Calculated properties

compound  functional  result
β-gallia-type Al₂O₃(100) covered by Ir(111)  r²SCAN+rVV10 with HSE06 band edges  electron barrier 3.44 eV
I41/amd Sn(110) on P-421c Pd4S(110), fit 3  r²SCAN+rVV10  work of separation 3.35 J/m²; shortest distance across 2.57 Å; contact potential -0.486 eV
LaOCl(001) on a GaAs(110) substrate, fit 2  r²SCAN+rVV10 with HSE06 band edges  valence offset (film less substrate) -2.79 eV; conduction offset (film less substrate) 1.50 eV
ZrS₂(0001) on a TeO₃(0001) substrate  r²SCAN+rVV10 with HSE06 band edges  valence offset (film less substrate) 2.02 eV; conduction offset (film less substrate) 0.542 eV
P-43m Cu3VS4(100) on P-43m Cu3TaS4(100)  r²SCAN+rVV10  shortest distance across 2.28 Å
BaO-terminated BaTiO₃(001) covered by K(110)  r²SCAN+rVV10 with HSE06 band edges  electron barrier 0.319 eV
ZrMo₂(111)/LaNi₂(111)  r²SCAN+rVV10  work of separation 4.11 J/m²; shortest distance across 2.70 Å; contact potential -0.582 eV
BaMoO₃(100)/CoSi(100)  r²SCAN+rVV10  work of separation 2.03 J/m²; shortest distance across 1.81 Å; contact potential -1.55 eV